| crystal | space group | system | experiment | method | ionisation energy [eV] |
|---|---|---|---|---|---|
| KAuS3 | #15 | (001) slab, slab thickness = 13.8 Å | - | DFT-r2SCAN | 5.10 |
| ZnSb2 | P43212 | (001) surface, 10.5 Å film | - | r2SCAN+D3(BJ) | 4.63 |
| HfSnS4 | - | free-standing 2D crystal | - | DFT (LDA) | 6.90 |
| RbLaS2 | #166 | (11-20) slab, slab thickness = 6.4 Å | - | r2SCAN+D4 | 4.16 |
| MgBe2N2 | #164 | (10-11) slab, slab thickness = 11.4 Å | - | DFT-r2SCAN | 4.12 |
| sodium iron trifluoride (NaFeF3) | #62 | (100) slab, slab thickness = 5.7 Å | - | DFT-r2SCAN | 3.93 |
| cadmium sulphide (CdS) | #59 | (010) slab, slab thickness = 6.4 Å | CdS (P63mc): ionisation energy = 7.21 eV | HSEsol+SOC | 6.53 |
| RhGaSe3 | #11 | free-standing 2D crystal, 3L | - | sX-LDA | 6.14 |
| FrAlPo2 | #15 | (100) slab, slab thickness = 11.2 Å | - | HSE12 | 4.76 |
| cadmium(II) bromide (CdBr2) | #166 | free-standing 2D crystal, 3L | - | r2SCAN+D3(BJ) | 7.58 |
| BaSbSe2F | P21/c | sheet, 1 layer | - | EV93 | 5.23 |
| BaScAuTe3 | #11 | (110) slab, slab thickness = 11.5 Å | - | mBEEF | 4.59 |